Simulation summary

| formula | case | method | remark | result |
|---|---|---|---|---|
| reaction Ir(hfac)(CO)* → Ir(hfac)* + CO* on Ir(100) | hfac: hexafluoroacetylacetonate | harmonic transition-state theory on r2SCAN+rVV10//rev-vdW-DF2 | the same calculation in rev-vdW-DF2 missed its lab check on barriers; the barrier may be far too high, as the path may not begin at the reactant's lowest pose | log10 of the reverse rate constant in s⁻¹ at 300 °C, per site at unit coverages 8.2 |
| elementary step CH₃CH(CH₃)NC(CH₃)N* → CH₃CH(CH₃)NCCH₃* + N* on the Al/Cu-terminated θ-CuAl₂(101) surface | - | harmonic transition-state theory on RPBE//rev-vdW-DF2 | the surface itself rearranges; a lower minimum than the products' lies just after the saddle | log10 of the reverse rate constant in s⁻¹ at 300 °C, per site at unit coverages 2.1 |
| CHN(CH)CHCHN* dissociation to CHN(C)CHCHN* + H* on the CoSi₂(110) surface exposing both Co and Si | - | harmonic transition-state theory on RPBE//rev-vdW-DF2 | the surface itself rearranges | log10 of the reverse rate constant in s⁻¹ at 300 °C, per site at unit coverages 9.8 |
| the reaction Si2H6* → SiH3SiH2* + H* on Ru(0001) precovered with 11.8 F per nm² | 1.02 nm² cell | harmonic transition-state theory on rev-vdW-DF2 | this method missed its lab check on clean surfaces' barriers; an adsorbed state may be short-lived; the barrier may be too high, as the path starts above the reactants' lowest state; an earlier saddle may be higher | log10 of the reverse rate constant in s⁻¹ at 300 °C, per site at unit coverages 5.8 |
| the reaction HCOOH* → HCO* + OH* on Rh(111) precovered with 1.9 (Cp) per nm² | 1.57 nm² cell | harmonic transition-state theory on optB88-vdW//rev-vdW-DF2 | the same calculation in rev-vdW-DF2 missed its lab check on clean surfaces' barriers | log10 of the reverse rate constant in s⁻¹ at 300 °C, per site at unit coverages 8.6 |
| reaction Si2H6* → 2 SiH3* on Ni/Si-terminated NiSi(111) precovered with 1.3 iPr-amd per nm² | 1.54 nm² cell, iPr-amd: N,N'-diisopropylacetamidinate | harmonic transition-state theory on r2SCAN+rVV10//rev-vdW-DF2 | the same calculation in rev-vdW-DF2 missed its lab check on clean surfaces' barriers | log10 of the reverse rate constant in s⁻¹ at 300 °C, per site at unit coverages -3.3 |
| the reaction Si3H8* → SiH3SiHSiH3* + H* on Si-terminated TaSi2(10-12) precovered with 7.9 CH3 per nm² | 1.53 nm² cell | harmonic transition-state theory on r2SCAN+rVV10//rev-vdW-DF2 | the same calculation in rev-vdW-DF2 missed its lab check on clean surfaces' barriers; the surface itself rearranges; the layer rearranges into a higher form than its reference, and a lower one may exist; an adsorbed state may be short-lived; the layer has a lower arrangement that the search missed; the saddle has no imaginary mode on a rigid slab; counts from the reactant's rearranged layer; the top may be too high, as its layer is in a higher form than the reactant's; the saddle is mainly another motion than the bond's breaking; further bonds break past the saddle | log10 of the reverse rate constant in s⁻¹ at 300 °C, per site at unit coverages -7.7 |
| reaction Si3H8* → SiH3SiH2* + SiH3* on Si-terminated PtSi(011) (axes b < a < c) precovered with 5.1 F per nm² | 1.58 nm² of surface per periodic cell | harmonic transition-state theory on optB88-vdW//rev-vdW-DF2 | the same calculation in rev-vdW-DF2 missed its lab check on clean surfaces' barriers; the barrier may be too high, as the path starts above the reactants' lowest state; the surface itself rearranges; the layer rearranges into a higher form than its reference, and a lower one may exist | log10 of the reverse rate constant in s⁻¹ at 300 °C, per site at unit coverages -17.0; log10 of the reactive sticking coefficient at 300 °C, neglecting site blocking by the layer -27.9 |
| SiH₂Cl₂* → SiHCl₂* + H* on Ru/Si-terminated RuSi(110) (CsCl-type) with 14.4 Si per nm² already adsorbed | 0.97 nm² of surface per periodic cell | harmonic transition-state theory on r2SCAN+rVV10//rev-vdW-DF2 | the same calculation in rev-vdW-DF2 missed its lab check on clean surfaces' barriers; the surface itself rearranges | log10 of the reverse rate constant in s⁻¹ at 300 °C, per site at unit coverages 2.9 |
| Mo(C₆H₆)(a) → Mo(a) + C₆H₆(a) step on the Mo(321) slab with a pre-existing O adlayer of 16.2 atoms per nm² | 1.11 nm² of surface per periodic cell | harmonic transition-state theory on rev-vdW-DF2 | this method missed its lab check on clean surfaces' barriers; the surface itself rearranges; the layer rearranges into a higher form than its reference, and a lower one may exist; a lower path may have been missed; only an estimate, as no saddle converged | log10 of the reverse rate constant in s⁻¹ at 300 °C, per site at unit coverages 12.9 |
| decomposition of surface-bound Al(CH₃CH(CH₂)CH₃)(C5H5) into adsorbed Al(CH₃CH(CH₂)CH₃) and cyclopentadienyl fragments on the (110) face of RuAl terminated by aluminum and ruthenium | - | harmonic transition-state theory on r2SCAN+rVV10//rev-vdW-DF2 | the same calculation in rev-vdW-DF2 missed its lab check on barriers; the slab's lower magnetic state isn't used | log10 of the reverse rate constant in s⁻¹ at 300 °C, per site at unit coverages 6.5 |
| reaction Ni(CH3C(CH2)CH3)(tmeda)Cl* → Ni(tmeda)Cl* + CH3C(CH2)CH3* on Al-terminated NiAl(100) | tmeda: tetramethylethylenediamine | harmonic transition-state theory on RPBE//rev-vdW-DF2 | no saddle, as the path falls straight to the products; a reactant or product has no intact minimum | log10 of the reverse rate constant in s⁻¹ at 300 °C, per site at unit coverages -2.8 |